DFT results

beta-Si<sub>3</sub>N<sub>4</sub> (0001) surface bearing 6.0 NH<sub>2</sub> and 6.0 NH per nm², etch step (*N)2Si(OH)2 + H3PO4(g) → (*N)Si(OH)2(OPO(OH)2)···*NH (H3PO4 adding across the Si-N back bond; once the site has reacted with 1 H2O; the site also has a dative bond to *NH2), 1.50 nm² supercell by r2SCAN+rVV10 (remark: a proton is already shared or passed in the adsorbed state) -> zero-point correction to the adsorption energy before reaction 0.05 eV